Calculated properties

an O vacancy with added N near the interface of amorphous SiO2 on amorphous InGaZnO4 (model 2), 1.3 Å into the amorphous InGaZnO4 from interface 2 | r²SCAN (remark: one site in one model; not checked against measurements) | binding energy (positive if bound) relative to a free N atom (charge 0 before and after): 3.66 eV
missing O atom with N added, near the boundary of amorphous Al2O3 on amorphous InGa3Zn2O8, within non-crystalline Al2O3, 1.2 Å from interface no. 1 | r²SCAN (remark: one site in one model; includes a wider rearrangement of the stack; not checked against measurements) | binding energy (positive if bound) relative to a free N atom (charge +1 before and after): 4.34 eV